crystal  symmetry  system  functional  result  measured
Li₃BiS₃  #148  -  r2SCAN  εs 21.1  -
La₄Co₂Sn₅  #12  -  r2SCAN  site magnetic moment (max.) 1.67 μB; Js 0.00 T; unsigned degree of spin polarisation at EF 0.00 %; energy change from FM to the most stable non-FM ordering -12 meV per magnetic atom  -
zinc-blende GaAs  F-43m  -  evGW0  theoretical bandgap 1.56 eV  band gap 1.42 eV (sphalerite, 298 K)
GdFe₂Ge₂(102) slab  #139  -  r2SCAN  E_vac − EF 3.69 eV  -
CaScO(BO₃)  #62  (210) surface  r2SCAN  ionization potential 5.95 eV  -
YZrGa₃  #71  -  r2SCAN  shear modulus 62 GPa; Young's modulus (Y) 152 GPa  -
Ba2TmNbO6  Fm-3m  -  r2SCAN  D_calc 7.09 g/cc; decomposition energy (negative if stable) -82 meV per atom  -
Sr₃AlSbO₇  #107  -  HSE06  formation energy -2.58 eV/atom  -
LiSrBi  #62  -  r2SCAN  shear modulus 25 GPa; Young's modulus (Y) 59 GPa  -
K3SmSb2O6  P-3m1  -  r2SCANh, of the electrons alone, at long wavelengths  optical anisotropy Δn 0.057; optical refractive index 1.821  -
Ba₄GaO(011) slab  #63  -  r2SCAN  E_vac − EF 2.18 eV  -
MgMnTe₂  #115  -  derived from displacements and Berry phases for the dielectric response (r2SCAN)  average frequency of the IR-active modes 208 cm-1  -